| Compound | Symmetry | Case | Functional | Remark | Result |
|---|---|---|---|---|---|
| orthorhombic hafnium oxide | Pca2_1, #29 | substitutional Ti on the Hf site next to H in an interstitial position, charge -3, spin 1, about C1 symmetry, nucleus: O with 2 Hf at 1.99 to 2.06 Å and 1 Ti at 2.21 Å, 2.21 Å from the atom with the most spin | r2SCAN on HSE06 geometries | the electron may be partly the host's own; in a test radical the isotropic part was over 25% off the all-electron value | isotropic part of the ¹⁷O hyperfine tensor -0.50 MHz; uniaxial hyperfine constant b of the oxygen-17 nucleus (A∥ = a + 2b) -0.67 MHz |
| alpha-alumina | - | substitutional Ge on the Al site next to substitutional La on the Al site, charge 0, spin 1/2, about C1 symmetry, nucleus: O with 2 Al at 1.81 to 1.94 Å, 1 Ge at 1.98 Å and 1 La at 2.15 Å, 1.98 Å from the atom with the most spin | PBEsol on HSE06 geometries | this charge is never the stable one | isotropic part of the ¹⁷O hyperfine tensor -35.1 MHz; uniaxial hyperfine constant b of the oxygen-17 nucleus (A∥ = a + 2b) -10.3 MHz; CQ(¹⁷O) 4.30 MHz; spin density integrated over the atom's Voronoi cell 0.065 electrons |
| baddeleyite (zirconia) | - | substitutional Mg on the Zr site next to substitutional Ta on the Zr site, charge 0, spin 1/2, about C1 symmetry, nucleus: O with 1 Mg at 2.18 Å and 2 Zr at 2.20 to 2.26 Å, with the most spin | hybrid DFT (HSE06) | this charge is never the stable one | isotropic part of the ¹⁷O hyperfine tensor -43.9 MHz; uniaxial hyperfine constant b of the oxygen-17 nucleus (A∥ = a + 2b) -128 MHz; CQ(¹⁷O) -15.1 MHz; asymmetry of the EFG tensor 0.08; spin density integrated over the atom's Voronoi cell 0.876 electrons; s-orbital spin population in the atom's PAW sphere 0.012 electrons |
| ordered Hf0.5Zr0.5O2 | Pc, #7 | substitutional C on the O site next to substitutional La on the Hf site, polar orthorhombic phase, Hf and Zr in alternate (001) planes, charge 0, spin 1/2, on the O site with 2 Hf and 2 Zr at a mean 2.19 Å, about C1 symmetry, nucleus: O with 1 C at 1.40 Å, 1 Hf at 2.30 Å and 2 Zr at 2.30 Å, 1.4 Å from the atom with the most spin | r2SCAN on HSE06 geometries | this charge is never the stable one; in a test radical the isotropic part was over 25% off the all-electron value | isotropic part of the ¹⁷O hyperfine tensor -25.4 MHz; uniaxial hyperfine constant b of the oxygen-17 nucleus (A∥ = a + 2b) -20.9 MHz |